Computed values

Q: What does PBE0-D3(BJ)//ωB97X-D3(BJ) give for the gas-phase dissociation S(NHMe)(NEtMe) → S(NHMe) + NEtMe (remark: not checked against measurements)?
A: The bond strength (BDE, 0 K) is 2.00 eV.

Q: What does DD-r2SCAN give for a substitutional Hf impurity (Hf_C) in cubic carbon in No. 227 (ground-state configuration in each charge state)?
A: The (0/1-) charge transition level above the VBM is 5.16 eV, the pressure dependence of the (0/-1) level above E_V, d(E_T − E_V)/dP is 4 meV/GPa and the rate of change with pressure of E_C − E_T for the (0/-1) level is 1 meV/GPa.

Q: What does DFT (r2SCAN) give for an H atom (neighbours Zn at 1.67 Å (which has 3 O), Zn at 1.68 Å (3 O); nearest O at 2.59 and 2.68 Å) at an O vacancy with one H 2.1 Å away (charge 0; as H on metal; the missing O was bonded to 1 Ga and 3 Zn; the metals nearest to the vacant site are Ga at 1.7 Å, Zn at 2.1 Å, Zn at 2.4 Å, Zn at 2.4 Å and Zn at 3.3 Å) in amorphous Ga-Zn oxide (Ga:Zn = 1:2) (remark: not checked against measurements; a learned potential made the glass; it may ionize in a larger cell; this form is never the stable one in HSE06)?
A: The isotropic part of the ¹H hyperfine tensor is 18.3 MHz, the smallest-magnitude principal value of the ¹H hyperfine tensor is 16.4 MHz, the middle eigenvalue of the ¹H hyperfine matrix (ordered by magnitude) is 16.6 MHz and the ¹H hyperfine coupling tensor principal component (largest in magnitude) is 22.0 MHz.

Q: What does TASK give for the W_Hf substitutional defect near the interface of amorphous HfO2 on 1L WSe2 (distance to interface 1 = 2.7 Å, in a-HfO2, O coordination number 7) (remark: one site in one model; the same calculation in HSE06 missed its lab check)?
A: The +2/+1 transition energy above the valence-band top of single-layer WSe2 is 0.69 eV and the +1/0 transition energy above the valence-band top of single-layer WSe2 is 1.28 eV.

Q: What does r2SCAN+rVV10 give for a free-standing (112) film of 8 cation layers cut from tetragonal (P42/nmc) HfO2 (indexed on a 3.6 × 3.6 × 5.2 Å cell, with 3 × (O replaced by NH) on each face per 36 Å² cell) (remark: not checked against measurements; the bare film is only metastable)?
A: The total-energy change per substitution of NH for O on the bare film, with uptake of NH3 and release of H2O (negative when energetically favoured) is 0.794 eV.

Q: What does r2SCAN with half a core hole give for an O atom (neighbours Zn at 1.97 Å (which has 4 O), Zn at 1.98 Å (4 O), Zn at 2.02 Å (4 O), In at 2.16 Å (6 O)) in amorphous indium-zinc oxide (1:2 In:Zn) (quenched, defect-free, sample ID 3, 1 eV broadening applied, energy calibrant: measured ZnO peak) (remark: not checked against measurements; a learned potential made the glass)?
A: The oxygen K-edge photoabsorption cross section at peak 1 of 3 is 1.04 Mb, the σ_peak (O K-edge, 2nd of 3 peaks) is 1.01 Mb and the absolute height of the 3rd of 3 oxygen K-edge absorption peaks is 0.47 Mb.

Task: estimate the r2SCAN on HSE06 geometries result for a defect pair of an Al-for-Si substitution and a Sn-for-Si substitution (Al_Si–Sn_Si) in low quartz (silicon(IV) oxide) (charge state 0, total spin 1/2, approximate point group C1) (remark: HSE06, which gave the structure, may spread the hole too far).
Answer: net unpaired spin on all aluminum atoms combined -0.01 electrons, net unpaired spin on all oxygen atoms combined 1.02 electrons, net unpaired spin on all silicon atoms combined 0.00 electrons and net unpaired spin on all tin atoms combined -0.01 electrons

Task: estimate the r2SCAN molecular dynamics result for the recoil ejection of CuH from the surface of initially adsorbate-free Cu(111) slab with H added at an areal density of 9.1 nm⁻² (outward normal recoil on the CuH moiety as a whole, bridging ligands shared with neighbours included, surface coordination 9 Cu-Cu/1 Cu-H/2 H-Cu, Cu 0.93 Å down from the highest atom, 0.66 nm² surface cell, 0 K, 5.359 eV, one trajectory, ejecta defined as the kicked atoms with ligands still bound, less any that have separated).
Answer: magnetization inside the outgoing fragment's atomic spheres at 13.99 fs 0.00 μB, magnetization inside the outgoing fragment's atomic spheres at 27.11 fs 0.00 μB, magnetization inside the outgoing fragment's atomic spheres at 40.23 fs 0.00 μB, magnetization inside the outgoing fragment's atomic spheres at 55.63 fs 0.00 μB, magnetization inside the outgoing fragment's atomic spheres at 75.43 fs 0.00 μB and magnetization inside the outgoing fragment's atomic spheres at 99.63 fs 0.00 μB

Q: What does r2SCAN on r2SCAN+rVV10 geometries give for a surface Ge atom (bonded to H and 2 Ge, and to F of the adsorbate; level with the adsorbate-free surface's top heavy atom) beside reacted NF3 (split into F2N (on Ge) and F (on Ge)) on 2×1-reconstructed Ge(100) slab with both atoms of every dimer singly H-terminated (adsorbate coverage of 0.78 per nm²) (remark: other products may be lower)?
A: The initial-state Bader charge of Ge (no core hole) is 0.93 e and the final-state partial charge on Ge from Bader analysis, including the charge of the core hole is 0.80 e.

Task: estimate the DFT (r2SCAN) result for Sb-site-doped InSb (F-43m) with 4.5×10²⁰ Se atoms per cm³ (3.12% of that sublattice) (periodically repeated neutral impurity, at the pure host's r2SCAN+rVV10 lattice constants, SOC not included) (remark: not checked against measurements).
Answer: doped-to-undoped band velocity ratio at the Fermi surface, corrected for supercell band folding 1.03, Fermi-surface spectral weight of the unfolded band 93 %, fraction of the band's weight on selenium at the Fermi surface 3.4 % and band weight on replaced host atom (undoped, at FS) 1.4 %

Q: What does ωB97M-V//ωB97X-D3(BJ) give for gaseous ZrF4(AsH3) (name: (arsine)tetrafluorozirconium)?
A: The Zr-centred 4d character of the orbital holding the additional electron in the fragmented anion is 59 %, the Zr-centred 5s character of the orbital holding the additional electron in the fragmented anion is 32 %, the F-centred 2p character of the orbital holding the additional electron in the fragmented anion is 6 % and the rms radius of the added electron's orbital after fragmentation of the anion is 1.8 Å.

Q: What does HISS give for B on Si's site with added H near the interface of SiO2 on Si(001) (7.8 Å into the Si from interface 1) (remark: one site in one model; one charge is only metastable; the same calculation in HSE06 missed its lab check)?
A: The energy of the 0/-1 charge transition level above the valence-band maximum of silicon is 1.65 eV.

Q: What does rev-vdW-DF2 give for palladium adatom on free-standing single-layer 1T-ZrS2 (remark: not checked against measurements)?
A: The formation energy for charge state q = 0, with μ_Pd from face-centered cubic Pd is 0.35 eV.

Q: What does hybrid DFT (HSE06) give for diffusion of interstitial Cl in hexagonal germanium(IV) oxide (path: the lowest for long-range travel along one line, charge -1) (remark: not checked against measurements)?
A: The activation barrier for hopping is 0.13 eV.

Q: What does r2SCAN on HSE06 geometries give for a Sb-for-N substitution (Sb_N) in aluminium nitride (charge +3, spin 3/2, about C3v symmetry, nucleus: Al with 4 N at 1.84 to 1.96 Å and 1 Al at 2.55 Å, 4.62 Å from the atom with the most spin, mean of 3 alike) (remark: the ground state is unsure; the isotropic part lacks core polarization)?
A: The ²⁷Al isotropic hyperfine coupling constant is 4.29 MHz and the ²⁷Al dipolar hyperfine coupling b (A_∥ = a_iso + 2b) is 1.02 MHz.

Task: estimate the r2SCAN+rVV10 + harmonic transition-state theory on rescaled r2SCAN geometries and vibrations result for diffusion of interstitial F in cubic vanadium(IV) carbide in No. 225 (F on the C sublattice in equilibrium, displaced C ejected, ambient 1 bar of F2, dilute-limit, compound formation neglected) (remark: not checked against measurements; run without spin, though r2SCAN would give the crystal moments; the small cell strains the saddle, raising its energy; a lower path may have been missed).
Answer: common logarithm of the permeability coefficient in atoms per metre per second at 100 °C -36.3, common logarithm of the permeability coefficient in atoms per metre per second at 400 °C -11.5 and common logarithm of the permeability coefficient in atoms per metre per second at 800 °C 0.0

Task: estimate the DD-PBE0 on HSE06 geometries result for Si on Ga's site next to interstitial N in wurtzite GaN in P63mc (charge +1, spin 1/2, about Cs symmetry, nucleus: Ga with 4 N at 1.91 to 1.94 Å, 2.6 Å from the atom with the most spin).
Answer: e²qQ/h for ⁶⁹Ga 33.5 MHz and site spin magnetisation (Voronoi-cell integration) 0.024 electrons

Q: What does hybrid DFT (HSE06) give for a regular As-As bond with an added S atom near the Al2O3/As-terminated In0.5Ga0.5As(001) interface (at a depth of 1.2 Å in In0.5Ga0.5As, measured from interface 1 between its upper As-terminated (001) face and Al2O3) (remark: one site in one model; this method missed its lab check)?
A: The a_iso (75As, atom with the most spin, q = -1) is 615.3 MHz.

Q: What does HISS give for La on Al's site in α-Al2O3 in R-3c (net spin 1 μB at charge +1 and 0 μB at charge 0) (remark: such values missed their lab check)?
A: The vertical emission energy for radiative capture of an electron by the defect in charge state +1 is 6.30 eV and the vertical optical ionization energy, hole to the valence band, initial charge state +1 is 3.15 eV.

Task: estimate the HSE06 on r2SCAN geometries result for an O atom (bonded to 3 Ga; 3.63 Å from the defect) at an O vacancy with one H 2.5 Å away (charge -1; as H on metal; the missing O was bonded to 3 Ga; the metals nearest to the vacant site are Ga at 1.1 Å, Ga at 1.6 Å, Ga at 2.5 Å, Ga at 3.1 Å and Ga at 3.4 Å) in a-Ga2O3 (remark: such values missed their lab check; a learned potential made the glass; metals trap two of the electrons).
Answer: ¹⁷O quadrupolar coupling constant C_Q 4.35 MHz

Q: What does r2SCAN-D4//ωB97X-D3(BJ) give for the gas-phase protolysis Ti(CH3)2Cp2 + HI → Ti(CH3)2CpI + CpH (remark: the same calculation in ωB97M-V missed its lab check on transition metals' reaction enthalpies)?
A: The Δ_rH(298 K) is -18.7 kJ mol⁻¹.

Task: estimate the RPBE result for a supported Pd_3 cluster on bare TaC(100) (most stable structure located, not reacted with the substrate) (remark: the same calculation in r2SCAN+rVV10 missed its lab check).
Answer: per-atom dissociation energy of the supported cluster into isolated adatoms 0.27 eV, E_(N−1) + E_1 − E_N (adsorbed clusters and isolated adatom) 0.39 eV and per-atom atomisation energy of the adsorbed cluster into gas-phase atoms, leaving the clean slab 2.90 eV

Task: estimate the r2SCAN+rVV10//rev-vdW-DF2 result for the reaction CH3OH* → CH2OH* + H* on Ir(111) precovered with 1.9 hfac per nm² (1.61 nm² cell, hfac: hexafluoroacetylacetonate) (remark: not checked against measurements).
Answer: reaction energy at infinite separation of the adsorbed species 0.00 eV

Q: What does DFT (r2SCAN) give for a Zn atom (with a share of the trapped electrons; neighbours O at 1.98, 2.04 and 2.09 Å; nearest metal Ga at 2.35 Å; 1.25 Å from the defect) at an O vacancy with one H 4.1 Å away (charge -1; as H on metal; the missing O was bonded to 2 Ga and 1 Zn; the metals nearest to the vacant site are Zn at 1.3 Å, Ga at 1.4 Å, Ga at 2.5 Å, Ga at 3.3 Å and Ga at 3.7 Å) in amorphous Ga-Zn oxide (Ga:Zn = 2:1) (remark: a learned potential made the glass; metals trap two of the electrons; includes a lasting rearrangement of the glass)?
A: The increase in s-electron count within the atomic sphere relative to the same atom without the defect is 0.07.